Simulation summary

With r2SCAN with HSE06 band edges, we obtain for the Taᵢ defect in β-Li₃TaO₄ (C2/c, no. 15) a transition level above valence band (+5/+3) of 3.71 eV, a transition level below conduction band (+5/+3) of 2.50 eV, a transition level above valence band (+3/+2) of 4.25 eV, a transition level below conduction band (+3/+2) of 1.96 eV, a transition level above valence band (+2/+1) of 4.34 eV and a transition level below conduction band (+2/+1) of 1.87 eV.

Calculations on diffusion of the Cl_O-V_O complex in TiO₂ (titanium oxide) (P4₂/mnm, no. 136) (rutile, q=+3) with HSE yield a migration barrier (in all three dimensions) of 1.80 eV and a top of the highest hop in which the guest moves of 0.57 eV.

Calculations on the (10-11) surface plane of Ba₂LaFe₃O₉ (barium lanthanum iron oxide) (P-3m1, no. 164) (outermost layer half a plane of FeO₂, subsurface LaO, FeO₂ and BaO) with r²SCAN yield a work function of 4.28 eV.

With r²SCAN, we obtain for the (110) surface plane of Ir-Sn compound Ir₃Sn₇ (Im-3m, no. 229) (outermost layer half a plane of Sn, subsurface Ir) a surface energy of 0.89 J/m2.

With HSE, we obtain for a random solid solution of InP₀.₇₅₆As₀.₂₄₄ (F-43m, no. 216) a computed band gap of 1.16 eV.

With r²SCAN, we obtain for the (11-2) surface plane of YScGeO₅ (C2/c, no. 15) (outermost layer O, subsurface O and O) an outer atoms move out from slab middle (O) of -0.09 Å.

Calculations on the Seᵢ defect in ordered CdSe₀.₂₅S₀.₇₅ (Pmn2₁, no. 31) with r2SCAN+rVV10 with HSE06 band edges yield a transition level above valence band (+2/+1) of 0.26 eV, a transition level below conduction band (+2/+1) of 1.78 eV, a transition level above valence band (+1/0) of 0.61 eV and a transition level below conduction band (+1/0) of 1.43 eV.

Calculations on the (Mg_Hf + La_Hf) complex in ordered Hf₀.₅Zr₀.₅O₂ (Pc, no. 7) (modeled as an ordered alloy) with HSE (remark: the host may rearrange around La_Hf–Mg_Hf(+2); shallow levels aren't counted) yield a highest stable charge of 2 e.